Computed values

Calculations on a surface O atom (bonded to 2 Si, and to Zr of the adsorbate; 0.6 Å below the adsorbate-free surface's top heavy atom) beside intact adsorbed Zr(NEtMe)4 on dried non-crystalline SiO2 with strained, surface-exposed Si and free OH at an areal density of 1.4 nm⁻² (0.69 nm⁻² coverage) with r²SCAN ΔSCF on r²SCAN+rVV10 geometries (remark: its lab check passed, but had no case like this; one small patch, and a learned potential made the glass; the surface is metastable, as it has a lower form; at best metastable, as a reacted form is lower) yield a core-level O 1s binding energy (from the vacuum level of the adsorbate-free surface, calibrated to one measured line) of 536.99 eV, a core-level O 1s binding-energy shift (relative to the substrate's own line) of -1.18 eV, an initial-state part of the O 1s shift (relative to the substrate's own line) of -0.37 eV and a final-state (screening) part of the O 1s shift (relative to the substrate's own line) of -0.81 eV.